{"formula": "coincidence interface of Si-terminated NiSi2(111) with Ta-terminated WC-type TaN(0001)", "case": "7:12 supercell match, relative rotation 10.9°, with the strain (-1% and -1%) applied to TaN", "xc": "r2SCAN", "remark": "an idealized interface", "minimum interfacial Ni-N distance [Å]": 4.12, "minimum interfacial Ni-Ta distance [Å]": 3.01, "minimum interfacial Si-N distance [Å]": 3.57, "minimum interfacial Si-Ta distance [Å]": 2.47}
{"formula": "the coincidence interface of Si-terminated NiSi2(111) with Ti-terminated TiN(111)", "case": "matched at 7:12 surface cells, rotated by 10.9°, TiN strained by -2.8% and -2.8%", "xc": "r2SCAN", "remark": "an idealized interface", "minimum interfacial Ni-N distance [Å]": 3.99, "minimum interfacial Ni-Ti distance [Å]": 2.99, "minimum interfacial Si-N distance [Å]": 3.36, "minimum interfacial Si-Ti distance [Å]": 2.43}